Crystal; Symmetry; System; Method; Remark; Electron effective mass m* [m0]
Al1 Cs1 S2; C2/c; -2.25% uniaxial deformation along [010], cell otherwise fixed; GLLB-SC; -; 0.37
C₂H₄O₂SSe; Pc; under 1.5 GPa; r2SCAN+rVV10+SOC; -; 0.90
ordered MgSe₀.₁₂₅Te₀.₈₇₅; Fmm2; -; TASK; doubtful; 0.35
thortveitite-type indium germanate; C2/m; -; HSE06; -; 0.28
As1 C1 Cu1 S1; R3m; -; PBEsol; -; 0.78
Ag1 Au1 Ge1 O2; C2/c; -; WC; -; 0.30
Al1 In5 P6; Pm; -; GLLB-SC; -; 0.11
sodium uranate(V); Pm3̄m; -; TASK; doubtful; 2.57
C₁₀H₁₀I₂CdN₆O₂; P1̄; -; vdW-DF2; doubtful; 4.52
AsH4Br; P4/nmm; on the lattice of PH4Br; rev-vdW-DF2; -; 0.58
Na2AlH5; P4/mmm; +1.2% biaxial strain in the (110) plane; LDA; -; 0.42
Cd3Zn3Se5Te; P3m1; +1.6% biaxial strain in the (0001) plane; PBEsol; -; 0.06
KInP2S7; C2; -; r2SCAN; -; 1.58
C1 F1 N1; I4mm; -; LDA; -; 0.87
Bi1 Cs1 Na2; Fm3̄m; fixed CsNa₂Sb cell; r2SCAN; -; 0.08
In1 O3 Sc1; Pmn2₁; -; HSE06; -; 0.36